DFT results

## KPrF4 [Pnma], (0 0 1) slab, K-terminated, with F beneath
r2SCAN meta-GGA results
filled surface states above valence top: 0.22 eV
tensile surface stress averaged over directions: 0.1 N/m

## Li2Nb4O11 [C2/m], (010) surface, ending in Li2Nb4O11 over Li2Nb4O11
r2SCAN+rVV10 results
filled surface states above valence top: 0.16 eV
tensile surface stress averaged over directions: 0.5 N/m

## SrGeO3 (strontium metagermanate) [P2_1/c], (0 1 2) slab, O-terminated, with 3 O beneath
r2SCAN meta-GGA results
filled surface states above valence top: 0.24 eV
tensile surface stress averaged over directions: 0.6 N/m

## V2Te2O9 [Fdd2], (1 1 0) slab, O-terminated, with O, O, Te, VO, TeO, VO3 and 2 O beneath
r2SCAN meta-GGA results
filled surface states above valence top: 0.64 eV
tensile surface stress averaged over directions: 0.3 N/m

## Bi2S6O21 [P-1], (1 0 0) slab, terminated by 2 O (out of SO2), with O (out of SO), O, S (out of SO), S (out of SO2) and 2 O beneath
r2SCAN meta-GGA results
filled surface states above valence top: 0.16 eV
empty surface states below conduction bottom: 0.27 eV
tensile surface stress averaged over directions: 0.4 N/m

## CaFe2O4-type strontium scandate, (0 0 1) slab, O-terminated, with SrO beneath
r2SCAN meta-GGA results
filled surface states above valence top: 0.28 eV
empty surface states below conduction bottom: 0.14 eV
tensile surface stress averaged over directions: -0.2 N/m

## K2Na(NH2)3 [P4_2/m], (1 1 2) slab, terminated by 2 H (out of NH4), with a half layer of K, NH2 (out of NH4) and N beneath
r2SCAN meta-GGA results
filled surface states above valence top: 0.14 eV
tensile surface stress averaged over directions: 0.0 N/m

## elpasolite Rb2NaYF6, (1 1 1) slab, terminated by a half layer of Na, with RbF3 beneath
r2SCAN meta-GGA results
filled surface states above valence top: 0.22 eV
tensile surface stress averaged over directions: -0.4 N/m